- ordered Sn0.375Ge0.375Si0.25 (No. 156), -1% equibiaxial strain in (11-20): DFT (PBEsol) N(E) within ~0.2 eV of EF 0.079 states/eV per atom, strain-induced change in total energy 2.158 meV atom⁻¹, average in-plane stress (σxx + σyy)/2 (tensile > 0) -1.240 GPa
- Ga2S2Se (Imm2), +2.4% biaxial strain in the (100) plane: PET-MAD-S 1.6 (machine-learned potential) strain-induced change in total energy 6.330 meV atom⁻¹, average in-plane stress (σxx + σyy)/2 (tensile > 0) 1.722 GPa